Calculations on CoRh3Cu4Al8 (Imm2) (+0.75% biaxial strain in the (001) plane) with r²SCAN yield a unit cell dimension a of 5.090 Å, a b-axis lattice constant of 8.077 Å, a lattice parameter c of 10.17 Å, a calculated density of 6.652 g/cm³, a mean distance to the closest neighbouring atom of 2.521 Å and a minimum first-shell distance around Cu of 2.521 Å.
Calculations on trigonal Br6 Hf1 V1 (#162) (moments aligned in the same direction) with rev-vdW-DF2 yield a unit cell dimension a of 6.587 Å, a lattice parameter c of 6.315 Å, a calculated density of 4.961 g/cm³ and a mean distance to the closest neighbouring atom of 2.609 Å.
With r²SCAN, we obtain for orthorhombic Ag3 La4 Rh1 (#25) (biaxially strained by -1.5% in the (100) plane) a unit cell dimension a of 4.160 Å, a b-axis lattice constant of 4.822 Å, a lattice parameter c of 10.90 Å, a calculated density of 7.460 g/cm³, a mean distance to the closest neighbouring atom of 2.926 Å and a minimum first-shell distance around La of 2.580 Å.
With r²SCAN, we obtain for rhombohedral Al1 In1 Sb2 (#160) (biaxially strained by +2% in the (0001) plane) a unit cell dimension a of 4.591 Å, a lattice parameter c of 21.84 Å, a calculated density of 4.815 g/cm³, a mean distance to the closest neighbouring atom of 2.734 Å, a minimum first-shell distance around Al of 2.672 Å and a longest Al bond length in the first coordination shell of 2.765 Å.